Simulation summary

## Sr-Pd-Ga compound SrPd2Ga in P63/mmc, No. 194, (10-10) surface, film 11.3 angstroms in thickness
HSE06 results
work function: 3.3 eV

## Zr4AuC2As in P-6m2, Hf substituting for Zr (site 2 of 2), 1 in 16
r2SCAN+SOC results
density of states within about 0.4 eV of the Fermi level: 0.466 states/eV per atom

## Mg3Ga2Si3N8 in P-4, neutral Mg vacancy (site 2 of 2), 32-atom cell, from the pure elements
HSE06 results
remark: doubtful: it includes the strain energy of another functional's geometry
formation energy: 6.4 eV

## ZrTi2SiO8 in Cmmm, No. 65, neutral O monovacancy (next to 1 Si and 2 Ti), 48-atom supercell, referenced to the pure elements
r2SCAN results
remark: doubtful
formation energy: 4.3 eV

## 8H-ZnS, substitutional I on the S site (site 4 of 4), I doping level: 3.12%
HSE06 results
calculated gap between filled and empty levels: 0.000 eV

## AlBAs2 in P-4m2, (100) surface, 16.4 Å film
TASK results
electron affinity: 4.1 eV

## ZrPdAg in P63/mmc, (10-10) surface, 12.3 Å film
r2SCAN results
density of states within about 0.2 eV of the Fermi level: 0.731 states/eV per atom

## Sr3Al2Si2 (strontium aluminum silicide) in C2/m, No. 12, substitutional Sn on the Al site, 1 of 10 replaced
r2SCAN+SOC results
remark: doubtful: it includes the strain energy of another functional's geometry
substitution energy: -0.2 eV